How well do first-principles methods describe B4Si (R-3m)?

### Density
| source | value | notes |
|---|---|---|
| r2SCAN | 2.548 g/cm³ | calculated |
| LDA | 2.669 g/cm³ | calculated |
| measured | 2.46 g/cm³ | hexagonal, theoretical density |

### Lattice constant c
| source | value | notes |
|---|---|---|
| r2SCAN | 12.5 Å | calculated |
| LDA | 12.25 Å | calculated |
| measured | 12.69 Å | rhombohedral |
| measured | 12.736 Å | - |

### Formation energy
| source | value | notes |
|---|---|---|
| r2SCAN+SOC | 0.276 eV/atom | calculated |
| MACE-MPA-0 (machine-learned potential) | 0.178 eV/atom | calculated |
| PBEsol | 0.237 eV/atom | calculated |
| PET-OMat-S (machine-learned potential) | 0.245 eV/atom | calculated |
| r2SCAN | 0.276 eV/atom | calculated |
| LDA | 0.247 eV/atom | calculated |
| measured | -86.56 kJ/mol, or -0.1794 eV/atom | formation enthalpy, 298 K |

### Lattice constant a
| source | value | notes |
|---|---|---|
| r2SCAN | 6.217 Å | calculated |
| LDA | 6.136 Å | calculated |
| measured | 6.33 Å | - |
| measured | 6.35 Å | boron-carbide type, 300 K, X-ray diffraction |